DFT results

When monoclinic SrCa2Cu3O6 (C2/m, monoclinic) is calculated with GAM, the mean atomic volume is 13 A^3/atom.
When monoclinic Mg2Cd8S6TeSe3 (Pm, monoclinic) is calculated with PBEsol, the mean atomic volume is 26 A^3/atom.
We ran r2SCAN+D3(BJ) on Ti2S2SeTe (Pm) and found that its mean atomic volume is 22 A^3/atom.
We ran LDA on tetragonal AlAsS4 (I-4, tetragonal) (remark: doubtful: it relaxed to a cell whose proportions differ from the given one's by over 8%) and found that its mean atomic volume is 22 A^3/atom.
We ran r2SCAN on Ba3Ni2O6 (I4/mmm) and found that its mean atomic volume is 15 A^3/atom.
When orthorhombic WTi2Al3 (Amm2, orthorhombic) is calculated with r2SCAN, the mean atomic volume is 16 A^3/atom.
We ran r2SCAN on orthorhombic YHfNi2Al4 (Amm2, orthorhombic) and found that its mean atomic volume is 16 A^3/atom.
We ran r2SCAN on hexagonal ZrAgAl (P-6m2, hexagonal) and found that its mean atomic volume is 19 A^3/atom.